crystal & symmetry & case & method & remark & result \\
\hline
AuCuRb2Se2 & C2/m & -1% strain applied along the [100] axis & r2SCAN meta-GGA & - & V/N 34.2 A^3/atom \\
Cs3HO4Te & P-43m & - & HSE06 hybrid DFT & - & V/N 27.6 A^3/atom \\
Ca2Ra3Se3SrTe3 & Cm & - & r2SCAN meta-GGA & doubtful & effective mass of electrons 0.41 m_e \\
CdMg2Se4Zn & P-4m2 & +2% isotropic strain within the (110) plane & HSE06 hybrid DFT & - & calculated E_gap 2.53 eV \\
BaMgPt2In & F222 & - & mBEEF & - & V/N 23.2 A^3/atom \\
MgNiSc & P-62m & - & r2SCAN meta-GGA & - & density 4.045 g/cc; average distance from each atom to its closest neighbor 2.667 Å; unit-cell parameter a 7.002 Å; unit-cell parameter c 3.711 Å; mean Mg-site bond distance (CN = 12) 2.920 Å \\
GeIn2MgN4 & I-42m & -1% isotropic strain within the (100) plane & DFT (PBEsol) & - & V/N 13.4 A^3/atom \\
Ag8F6S & R-3 & +0.5% isotropic strain within the (10-10) plane & r²SCANh+SOC & - & V/N 16.0 A^3/atom \\